DFT results

Crystal & Symmetry & Method & Hole mass (harmonic mean over directions) [m_e] \\
\hline
Ba2PbCaSe3S & P1 & r2SCAN & 0.622 \\